Computed values

compound & symmetry & system & functional & remark & result & measured \\
\hline
stishovite (SiO2) & P42/mnm & (110) surface, 9.0 Å film & HSE & - & ionisation energy 9.04 eV & SiO2 (amorphous): ionisation energy 9.4 eV \\
monoclinic BiVP2Br2 & Pm, No. 6 & 2D sheet, 2-layer & HSEsol & - & largest single-site spin moment (m_max) 1.203 μB & - \\
CuPt-type InGaP2 & - & - & HSE06@PBE & - & calculated VBM–CBM gap 1.45 eV & band gap 1.85 eV (CuPt-ordered, 298 K, ordered alloy, smallest gap observed) \\
rhombohedral ZrTiC2 (11-20) & R-3m, No. 166 & 9.6 Å thin film & r²SCAN & - & electron work function 3.43 eV & - \\
CdFeO2 & R-3m & - & r²SCAN & doubtful: it includes the strain energy of another functional's geometry & E_form -1.18 eV/atom & - \\
orthorhombic Au2O3 (010) & Fdd2, No. 43 & 12.8 Å thin film & GGA-PBE & - & E_vac − E_CBM 6.31 eV & - \\
h-TiAl2 (010) & - & 6.1 Å thin film & r²SCAN & - & γ_surf 1.71 J/m2 & - \\
antifluorite Rb2Se (110) & Fm-3m, No. 225 & 23.0 Å thin film & r2SCAN+D3(BJ)-ATM & - & ionisation energy 3.49 eV & - \\
rhombohedral Li2GeWO6 (11-20) & R-3, No. 148 & 10.1 Å thin film & revPBE & - & calculated VBM–CBM gap 2.11 eV & - \\
orthorhombic Ni2GeSi (010) & Pmn21, No. 31 & 10.7 Å thin film & PET-OMat-S (machine-learned potential) & - & γ_surf 1.54 J/m2 & - \\
PtNiGeSi & Pmm2 & (110) surface, 4.7 Å film & GGA-PBE & - & calculated VBM–CBM gap 0.00 eV & - \\
LaPtGe & I41md & (110) surface, 4.6 Å film & GGA-PBEsol & - & electron work function 3.13 eV & - \\
trigonal Mg2Zn2S3Se & P3m1, No. 156 & substitutional Sb impurity at the S site (SbS) (next to 1 Mg and 3 Zn), doped with 8.33% antimony, biaxially strained by +1.6% in the ordered crystal's own (0001) plane & HSE03 & doubtful & cell spin magnetic moment 0.000 μB; largest single-site spin moment (m_max) 0.000 μB & - \\
rutile SnO2 & P42/mnm & (001) surface, 6.5 Å film & r²SCAN & - & E_vac − E_CBM 6.09 eV & SnO2 (P42/mnm): electron affinity 4.8 eV \\
monoclinic Sn3Ge5 & Pm, No. 6 & substitutional Sb impurity at the Sn site (SbSn) (site 6 of 6), 16.7% Sb doping & LAK & - & mean density of states in a window of roughly ±0.4 eV centred on EF 0.246 states/eV per atom & - \\
GeSc2Se2Te2 & Imm2 & (010) surface, 8.6 Å film & optB88-vdW & - & calculated VBM–CBM gap 0.71 eV & - \\
tetragonal RbKCl2 & P4/mmm, No. 123 & - & GGA-PBEsol & doubtful: it includes the strain energy of another functional's geometry & E_form -1.96 eV/atom & - \\
rhombohedral Si2CGe & R3m, No. 160 & - & LDA & - & V/N 14.4 Å³/atom & - \\
bcc K (001) & - & 7.8 Å thin film & GGA-PBEsol & doubtful: the k-mesh, or the interpolation on it, may be too coarse & mean density of states in a window of roughly ±0.2 eV centred on EF 0.945 states/eV per atom & - \\
δ-MoN & P63mc, No. 186 & substitutional W impurity at the Mo site (WMo) (site 2 of 2), substitution level 1/16 & LDA & - & mean density of states in a window of roughly ±0.4 eV centred on EF 0.392 states/eV per atom & - \\
α-Ga2O3 (0001) & - & 6.7 Å thin film & RPBE+D3 & - & E_vac − E_CBM 3.98 eV & Ga2O3 (C2/m): electron affinity 4 eV \\
trigonal Sc2Ge2Te5 & P-3m1, No. 164 & neutral Cu interstitial (Cu_i), 36-atom cell, μi = μi(pure element) & PET-OMat-S (machine-learned potential) & doubtful: it includes the strain energy of another functional's geometry & E_f 0.47 eV & - \\
Si2SeS3 & C2 & - & GGA-PBE & - & avg. distance from S to its 2 NNs 2.157 Å; avg. distance from Se to its 2 NNs 2.300 Å & - \\
1T-SnS2 & - & substitutional Sb impurity at the Sn site (SbSn), biaxial ε∥ = -2.4% on (0001), doping level 1/9 & PBE+D3(BJ) & - & lattice parameter a 3.579 Å; lattice constant c 5.896 Å; average bond length at the dopant site (6 nearest neighbors) 2.601 Å; relative change in volume per atom -0.056 % & - \\
In3Se2S & Cm & sheet, 1 layer & PBE+D3(BJ) & - & E_form -0.46 eV/atom & - \\
monoclinic TiGe2O6 (001) & C2, No. 5 & 17.6 Å thin film & GGA-PBEsol & - & calculated min. direct gap 3.888 eV & - \\
monoclinic PtPdGeSi (010) & P21/m, No. 11 & 5.4 Å thin film & LDA & - & electron work function 4.79 eV & - \\
orthorhombic In3GaAs2P2 & Amm2, No. 38 & - & GGA-PBE & - & V/N 26.8 Å³/atom & - \\
cubic Cr3Si (110) & Fm-3m, No. 225 & 4.0 Å thin film & GGA-PBE & doubtful & electron work function 4.59 eV & Cr3Si (phase not stated): work function 3.23 eV (1400 K, thermionic emission) \\
rhombohedral SnSb2S2Te2 & R-3m, No. 166 & - & LAK & doubtful: it includes the strain energy of another functional's geometry & E_form 0.00 eV/atom & - \\
monoclinic Nb4As3P & C2, No. 5 & - & GGA-PBEsol & doubtful & calculated energy separation between the highest filled and lowest empty states 0.000 eV & - \\
tetragonal Hf2SnSiO8 & I-4m2, No. 119 & - & HSE06@PBE & - & calculated VBM–CBM gap 5.32 eV & - \\